{"formula": "Y₅Sn₃", "sg": "No. 193", "case": "neutral V(Y), μ_Y at the Y-rich limit", "xc": "r2SCAN meta-GGA", "defect formation energy [eV]": 2.1}
{"formula": "MgNiGa₂Cr₂O₈", "sg": "No. 5", "xc": "r2SCAN+U", "G [GPa]": 94, "Young modulus [GPa]": 246}
{"formula": "CaHf(BO₃)₂", "sg": "No. 148", "xc": "HSE06 hybrid DFT", "calculated minimum vertical gap between the valence and conduction bands [eV]": 7.00}
{"formula": "Ba(SeCN)₂", "sg": "No. 15", "xc": "DD-RSH-CAM", "calculated band gap energy E_g from DD-RSH-CAM [eV]": 6.01}
{"formula": "Li₂C₂N₈·2H₂O", "sg": "No. 2", "xc": "r2SCAN+D4", "G [GPa]": 12, "Young modulus [GPa]": 32}
{"formula": "Zr4CuSi", "sg": "P4/mcc", "xc": "r2SCAN meta-GGA", "remark": "the magnetic order is undecided", "largest atom-resolved magnetic moment [Bohr magnetons]": 0.07, "μ_0M_s [T]": 0.07, "abs((N_↑ − N_↓)/(N_↑ + N_↓)) at E_F [%]": 17, "min(E_non-FM) − E_FM [meV per magnetic atom]": 1}
{"formula": "RbAgSn₃", "sg": "No. 107", "xc": "r2SCAN+rVV10", "magnetic moment per atom [μB/atom]": 0.0}
{"formula": "ScHfAlSi₂", "sg": "No. 44", "xc": "r2SCAN meta-GGA", "heat of formation [eV per atom]": -0.7}